Formula; Space group; Case; Method; Remark; Formation energy from the elements [eV per atom]
hexagonal LaAu4Sn; P6/mmm; -; DFT-LDA; doubtful: it includes the strain energy of another functional's geometry; -0.45
orthorhombic Mg2CdSe3; Cmc2_1; -; PET-OMAD-S (machine-learned potential); -; -1.00
tetragonal BaNiSnGe2; I4mm; -; BEEF-vdW; -; -0.42
monoclinic Cs2TlInTe2; Pm; 2 + 2 superlattice; r2SCAN meta-GGA; -; -0.78
trigonal Ga4Al2Sb3P3; P3m1; -; GGA-PBEsol; -; -0.17
SrCaPt2Ge2Si4; Amm2; -; TPSS; -; -0.61
trigonal SnPb2SSe2; P-3m1; -; HSE06 hybrid DFT; doubtful: it includes the strain energy of another functional's geometry; -0.51
hexagonal HfTa2; P-6m2; -; vdW-DF3-opt1; -; 0.24